Simulation summary

| formula | symmetry | case | functional | remark | result |
|---|---|---|---|---|---|
| WSi2 | I4/mmm | S bound to the Si vacancy, S next to 5 W and 9 Si, including the vacancy's formation, S taken from H2S with release of H2, removed Si referred to the pure element | r2SCAN+rVV10 on rescaled r2SCAN geometries | not checked against measurements; vacancy energies converge slowly with the cell's size in this crystal | solution energy E_sol excluding zero-point energy 2.12 eV; dissolution energy with r2SCAN zero-point correction 2.04 eV |
| interstitial Rh in amorphous AlN | - | charge 0, mean over cells' lowest sites | PBEsol on r2SCAN geometries | not checked against measurements; a learned potential made the glass | E_sol (ref. bulk Rh) 1.67 eV; solution energy relative to a free rhodium atom -5.00 eV |
| Mo3Al | Pm-3n | C bound to the Al vacancy, C next to 6 Mo, including the vacancy's formation, C taken from CH4 with release of H2, removed Al referred to the pure element | r2SCAN+rVV10 on rescaled r2SCAN geometries | not checked against measurements | solution energy E_sol excluding zero-point energy 5.66 eV; dissolution energy with r2SCAN zero-point correction 5.04 eV |
| MoP | P-6m2 | Si-on-Mo substitution (Si(Mo)) | optB86b-vdW on r2SCAN geometries | not checked against measurements | Si impurity formation energy, referenced to bulk Si and bulk Mo 3.77 eV |
| TiSi2 | Fddd | Be-on-Ti substitution (Be(Ti)), rich limits set by the pure elements or spontaneous vacancies, ignoring other compounds | RPBE on r2SCAN geometries | not checked against measurements | dissolution energy of Be from bulk Be (Ti-rich) 3.66 eV; dissolution energy of Be from bulk Be (Si-rich) 2.11 eV |
| Ni3Si | Pm-3m | interstitial Li atom (Li(i)) | r2SCAN meta-GGA | not checked against measurements | dissolution energy of Li, referenced to bulk Li 3.71 eV |
| W2C | P-31m | Ta-on-W substitution (Ta(W)) | RPBE on r2SCAN geometries | not checked against measurements | Ta impurity formation energy, referenced to bulk Ta and bulk W -1.04 eV |
| RuO2 | P42/mnm | N bound to the Ru vacancy, N next to 1 O, one O atom moved from its own site to a site of Ru, including the vacancy's formation, N taken from N2 gas, removed Ru referred to the pure element | r2SCAN+rVV10 on rescaled r2SCAN geometries | not checked against measurements; run without spin, though r2SCAN would give the crystal moments | solution energy E_sol excluding zero-point energy 4.98 eV; dissolution energy with r2SCAN zero-point correction 5.04 eV |
| amorphous-phase GeS2 | - | one Xe atom, at one cell's lowest site, centred 3.81 Å from the nearest atom of the undisturbed glass, closest contact Xe to S 3.88 Å | r2SCAN+rVV10 | not checked against measurements; a learned potential made the glass | energy of solution from the gas phase (negative if energetically favourable) -0.38 eV; ZPE correction to the solution energy 0.01 eV |
| Nb4N3 | I4/mmm | Si-on-Nb substitution (Si(Nb)), the lowest of the inequivalent sites | RPBE on r2SCAN geometries | not checked against measurements | Si impurity formation energy, referenced to bulk Si and bulk Nb 2.90 eV |
| TaSi2 | P6222 | interstitial P atom (P(i)), most stable site, P next to 4 Si and 4 Ta, P taken from PH3 with release of H2 | r2SCAN meta-GGA | not checked against measurements | solution energy E_sol excluding zero-point energy 4.12 eV; solution energy E_sol including zero-point energy 3.95 eV |
| TiN | Fm-3m | Bi on N's site | RPBE on r2SCAN geometries | not checked against measurements | Bi impurity formation energy, referenced to bulk Bi and N2 11.91 eV |
| MoN | Pnma | He bound to the Mo vacancy, He next to 6 N and 4 Mo, including the vacancy's formation, He taken from He gas, removed Mo referred to the pure element | r2SCAN+rVV10 on rescaled r2SCAN geometries | not checked against measurements; the defect's cell may have distorted, which slightly raises its energy | solution energy E_sol excluding zero-point energy 2.26 eV; dissolution energy with r2SCAN zero-point correction 2.37 eV |
| Ni2Al3 | P-3m1 | Co-on-Al substitution (Co(Al)), the lowest of the inequivalent sites | PBEsol on r2SCAN geometries | not checked against measurements | Co impurity formation energy, referenced to bulk Co and bulk Al 2.17 eV |
| NbN | P-6m2 | Ni on Nb's site, rich limits set by the pure elements or spontaneous vacancies, ignoring other compounds | PBEsol on r2SCAN geometries | not checked against measurements | dissolution energy of Ni from bulk Ni (Nb-rich) 3.46 eV; dissolution energy of Ni from bulk Ni (N-rich) 0.80 eV |
| an extra Ni atom in porous organosilicate glass (SiCOH) with two methyl groups to three Si | - | charge 0, mean over cells' lowest sites | PBEsol on r2SCAN geometries | not checked against measurements; the glass is a bond-switching model | E_sol (ref. bulk Ni) 2.91 eV; solution energy relative to a free nickel atom -2.55 eV |
| WN | Pm-3m | interstitial Pd atom (Pd(i)) | r2SCAN meta-GGA | not checked against measurements; it pushes an atom of W off its site | dissolution energy of Pd, referenced to bulk Pd 3.97 eV |
| IrO2 | P42/mnm | interstitial He atom (He(i)), most stable site, He next to 6 O and 2 Ir, He taken from He gas | r2SCAN meta-GGA | not checked against measurements | solution energy E_sol excluding zero-point energy 2.06 eV; solution energy E_sol including zero-point energy 2.18 eV |
| MoSi2 | I4/mmm | interstitial Os atom (Os(i)) | RPBE on r2SCAN geometries | not checked against measurements; may not be converged with the cell's size | dissolution energy of Os, referenced to bulk Os 5.96 eV |
| Ta2N | P-31m | C bound to the Ta vacancy, C next to 5 Ta, host N displaced off the lattice sites, including the vacancy's formation, C taken from CH4 with release of H2, removed Ta referred to the pure element | r2SCAN+rVV10 on rescaled r2SCAN geometries | not checked against measurements | solution energy E_sol excluding zero-point energy 3.33 eV; dissolution energy with r2SCAN zero-point correction 2.78 eV |
| Ru2Al3 | I4/mmm | Si-on-Al substitution (Si(Al)), the lowest of the inequivalent sites | RPBE on r2SCAN geometries | not checked against measurements | Si impurity formation energy, referenced to bulk Si and bulk Al -0.21 eV |
| ZrC | Fm-3m | interstitial F, most stable site, F taken from F2 gas | RPBE on rescaled r2SCAN geometries | not checked against measurements | solution energy E_sol excluding zero-point energy -0.38 eV; dissolution energy with r2SCAN zero-point correction -0.36 eV |
| Ti2AlC | P63/mmc | F bound to the Al vacancy, F next to 3 Ti, including the vacancy's formation, F taken from F2 gas, removed Al referred to the pure element | RPBE on rescaled r2SCAN geometries | not checked against measurements | solution energy E_sol excluding zero-point energy -1.49 eV; dissolution energy with r2SCAN zero-point correction -1.46 eV |
| an extra Ag atom in amorphous TiO2 | - | charge +1, Fermi level at mid-gap, mean over cells' lowest sites | DD-PBE0 on r2SCAN geometries | not checked against measurements; a learned potential made the glass | solution energy relative to a free silver atom -2.48 eV |